First-principles data

## NbAlSrO$_5$ (space group C2/c), zinc substituting for aluminum, substituted fraction x = 1/4
r2SCAN meta-GGA results
a-axis lattice constant: 6.905 Å
lattice constant b: 9.198 Å
unit-cell parameter c: 7.489 Å
mean distance between the dopant and its 4 nearest neighbours: 1.921 Å
change in cell volume per atom: 1.655 %

## SnCdAg$_2$S$_3$Se (space group Cm)
r2SCAN meta-GGA results
m$_e$*: 0.10 m₀

## InAgSe$_2$O$_8$ (space group C2/m), neutral missing oxygen atom (site 3 of 3), 36-atom supercell, referenced to the pure elements
rev-vdW-DF2 results
remark: doubtful: it includes the strain energy of another functional's geometry
E$_f$: 1.1 eV

## Ni2SmGe2 (space group I4/mmm)
r2SCAN meta-GGA results
N(E) within ~0.2 eV of E$_F$: 1.463 states/eV per atom
near-E$_F$ spin polarization: 46.16 %
highest spin magnetic moment among all atomic sites: 5.278 μ_B